crystal  symmetry  method  calculated VBM–CBM gap [eV]
NaPSe2  No. 160  M06-SX  0.98